Computed values

- V2MnPd8 (space group C2/m), (001) slab, t_film = 11.7 Å: r²SCAN+rVV10 net magnetic moment 0.79 μB per atom
- AgSnBi (space group R-3m): GGA-PBEsol bulk modulus 44 GPa
- InAl2NP2 (space group I-4m2), neutral Al-on-P antisite, 30-atom cell: HLE17 theoretical widest gap near the Fermi level 0.629 eV, theoretical gap between filled and empty levels 0.274 eV
- Co4Pd3 (space group P3m1), Ir-for-Co substitution (Ir_Co) (site 2 of 8), 4.17% Ir doping: r2SCAN meta-GGA lattice constant a 2.653 Å, lattice constant c 29.62 Å, mean distance from the doped site to its 12 nearest neighbours 2.633 Å, change in volume per atom 0.694 %
- TaWS2Se2 (space group Cm), isolated sheet, 1L: TM (remark: doubtful: it includes the strain energy of another functional's geometry) formation energy -0.83 eV per atom
- Rb5AuO2Te (space group P4/mmm): GW (G₀W₀@r²SCAN) onset of strong absorption (10 per μm) 3.807 eV, reflectance at 589 nm 9.311 %, refractive index at 589 nm 1.878, extinction coefficient at 589 nm 0.000, refractive index at 193 nm 1.898, extinction coefficient at 193 nm 1.152
- HfFe4Al (space group F-43m), neutral Fe vacancy (V_Fe), pure-element reservoirs, 24-atom supercell: GGA-PBEsol formation energy 2.30 eV
- Ac2S2Te (space group P-3m1): HSE06 hybrid DFT volume 33.2 Å³ per atom
- TaSi6C7 (space group R3m), N-for-C substitution (N_C) (site 2 of 7), 4.76% N doping: mBEEF (remark: doubtful: the average over energy may be far from the value at the Fermi level itself, and can even change the other way) density of states within about 0.4 eV of the Fermi level 0.136 states/eV per atom
- MgZr2As2 (space group P4/mbm): r2SCAN meta-GGA density of states within about 0.4 eV of the Fermi level 0.457 states/eV per atom
- 3R-CuInO2, Se-for-O substitution (Se_O), substituted fraction x = 1/14: r2SCAN meta-GGA substitution energy 3.34 eV
- TaSi2C3 (space group I-4m2): MS1 (remark: doubtful: it includes the strain energy of another functional's geometry) formation energy 0.14 eV per atom
- Mn3Co3Si2 (space group R3m), (11-20) surface, 5.9 Å film: DFT-LDA density of states within about 0.2 eV of the Fermi level 0.813 states/eV per atom, spin polarisation near the Fermi level -13.45 %, largest spin moment on one atom 3.954 μB
- BaIrO3 (space group P6_3mc), (10-10) slab, t_film = 19.8 Å: mBEEF work function 3.12 eV
- Mg3CdSn2O8 (space group C2/m), neutral Mg vacancy (4-fold site), 28-atom cell: TASK (remark: doubtful) net spin moment of the cell 2 μB
- Ti2Co3Ni4Al5 (space group P4mm), Ir substituting for Co (site 2 of 3), 8.33% Ir: r2SCAN meta-GGA lattice constant a 2.834 Å, lattice constant c 21.06 Å, mean distance from the doped site to its 8 nearest neighbours 2.518 Å, change in volume per atom 0.888 %